wurtzite AlN (#186), Sc incorporated on the Al sublattice adjacent to C incorporated on the N sublattice, C1 geometry, q = +3 by PBEsol at r2SCAN's lattice → d(C–N) at the defect 1.377 Å
clean, distorted cubic TaN(100) surface, C atom (bonded to N and 3 C; one of 2 alike) of intact adsorbed SiH2(NHtBu)2, coverage = 0.65/nm2 by r2SCAN+rVV10 (remark: the thin slab distorts; the surface is metastable, as it has a lower form) → bond length d(C-N) 1.51 Å, min. C-C bond distance 1.52 Å, largest bonded C–C distance 1.53 Å, vertical offset Δz from the highest non-H atom of the pre-adsorption surface 2.9 Å